Computed values

Calculations on a rhodium dopant on a titanium site (Rh<sub>Ti</sub>) in columbite titanium dioxide (1 in every 8 substituted) with r2SCAN meta-GGA yield a total magnetization of the cell of 1 μB and a largest single-site spin moment (m<sub>max</sub>) of 0.537 μB.